{"compound": "ScNbGe", "space_group": "I4/mmm, tetragonal", "system": "neutral germanium vacancy, 30 atoms per supercell, pure elements as reference", "method": "r²SCAN", "defect formation energy [eV]": 3.50}
{"compound": "Sc6ZnIn", "space_group": "P4/mmm", "system": "neutral In vacancy, 32-atom cell, from the pure elements", "method": "r²SCAN", "defect formation energy [eV]": 4.08}
{"compound": "ordered In0.875Ga0.125P0.875Sb0.125", "space_group": "Cm, monoclinic", "system": "neutral interstitial phosphorus, 32 atoms per supercell, pure elements as reference", "method": "r2SCAN+SOC", "remark": "doubtful: it includes the strain energy of another functional's geometry", "defect formation energy [eV]": 2.52}
{"compound": "SnCr2Te4", "space_group": "I4_1/amd, tetragonal", "system": "neutral antisite tellurium on the chromium sublattice, 28 atoms per supercell, pure elements as reference", "method": "PET-OMat-S (machine-learned potential)", "defect formation energy [eV]": 1.19}
{"compound": "Au2Ag7InSn2", "space_group": "Amm2, orthorhombic", "system": "neutral antisite silver on the gold sublattice, 36 atoms per supercell, pure elements as reference", "method": "GGA-PBEsol", "defect formation energy [eV]": 0.12}
{"compound": "Tl2ZrSe3", "space_group": "P2_1/m, monoclinic", "system": "neutral interstitial argon, 24 atoms per supercell, pure elements as reference", "method": "r2SCAN+SOC", "remark": "doubtful: it includes the strain energy of another functional's geometry", "defect formation energy [eV]": 1.86}
{"compound": "YCu2Ga2", "space_group": "P4/nmm, tetragonal", "system": "neutral antisite gallium on the copper sublattice (4-fold site), 30 atoms per supercell, pure elements as reference", "method": "BEEF-vdW", "remark": "doubtful: it includes the strain energy of another functional's geometry", "defect formation energy [eV]": -0.29}
{"compound": "Cu2CdGeS2Te2", "space_group": "Fmm2, orthorhombic", "system": "neutral antisite germanium on the tellurium sublattice, 32 atoms per supercell, pure elements as reference", "method": "r2SCAN+SOC", "remark": "doubtful: it includes the strain energy of another functional's geometry", "defect formation energy [eV]": 1.48}
{"compound": "La8Ga2Si", "space_group": "P-1", "system": "neutral Ga interstitial, 33-atom cell, from the pure elements", "method": "r2SCAN+SOC", "remark": "doubtful: it includes the strain energy of another functional's geometry", "defect formation energy [eV]": -0.82}
{"compound": "ordered YSc1.5Al0.5N3", "space_group": "C2, monoclinic", "system": "neutral yttrium vacancy (site 1 of 2), 48 atoms per supercell, pure elements as reference", "method": "r²SCAN", "defect formation energy [eV]": 8.80}
{"compound": "Sc4IrCo2", "space_group": "R-3m, rhombohedral", "system": "neutral cobalt vacancy, 28 atoms per supercell, pure elements as reference", "method": "LDA", "remark": "doubtful: it includes the strain energy of another functional's geometry", "defect formation energy [eV]": 0.97}
{"compound": "ordered Cs0.5K0.5InPb", "space_group": "P4mm, tetragonal", "system": "neutral interstitial cesium, 24 atoms per supercell, pure elements as reference", "method": "GGA-PBEsol", "remark": "doubtful", "defect formation energy [eV]": 0.75}